First-principles data

According to r2SCAN, the 36 Ga atoms in amorphous In-Ga-Zn oxide (In:Ga:Zn = 2:3:1) (defect-free, quenched sample 5) (remark: not checked against measurements; a learned potential made the glass) has an average initial-state chemical shift in Ga 1s binding energy for the 23 sites that are 4-fold coordinated by oxygen, referenced to the mean over all gallium sites of -0.02 eV and an average initial-state chemical shift in Ga 1s binding energy for the 13 sites that are 5-fold coordinated by oxygen, referenced to the mean over all gallium sites of 0.03 eV.